Calculated properties

corundum-type Al2O3(01−12)–Ta(110) interface | r2SCAN+rVV10 | spacing: 2.05 Å
tetragonal zirconia-type ZrO2(101)–Ir(001) interface | r2SCAN+rVV10 | spacing: 1.56 Å
LiNbO3(11−20)–Cr(110) interface | r2SCAN+rVV10 | spacing: 1.29 Å
ZnO(11−20)–Au(111) interface | r2SCAN+rVV10 | spacing: 2.34 Å
polar orthorhombic hafnia-type ZrO2(110)–Ni(111) interface | r2SCAN+rVV10 | spacing: 1.80 Å
Zr(0001) on YF3(111) (β-YF3 structure) | r2SCAN+rVV10 | spacing: 1.44 Å
SnO2-terminated BaSnO3(001)–Ir(001) interface | r2SCAN+rVV10 | spacing: 2.08 Å
Ru(0001) on SrMoO4(112) (scheelite structure) | r2SCAN+rVV10 | spacing: 1.64 Å
tetragonal zirconia-type HfO2(101)–Cr(110) interface | r2SCAN+rVV10 | spacing: 1.20 Å